Simulation summary

calcite-type zinc carbonate, V_{O} by r2SCAN with HSE06 band edges -> transition level above valence band (-1/-2) 5.44 eV, transition level below conduction band (-1/-2) 0.39 eV
indium vanadate (Cmcm), Ni_{In} by HSE06 hybrid DFT -> transition level above valence band (+1/0) 0.68 eV, transition level below conduction band (+1/0) 4.03 eV, transition level above valence band (0/-1) 1.32 eV, transition level below conduction band (0/-1) 3.40 eV